formula; symmetry; functional; field gradient Vzz (Sc) [×10²¹ V/m²]; field gradient's asymmetry (Sc); quadrupole coupling size (Sc) [MHz]; highest NQR line (Sc) [MHz]; field gradient Vzz (Mo) [×10²¹ V/m²]; field gradient's asymmetry (Mo)
Sc2MoRu5B2; P4/mbm; DFT (r2SCAN); 2.04; 0.89; 10.8; 2.13; -3.56; 0.00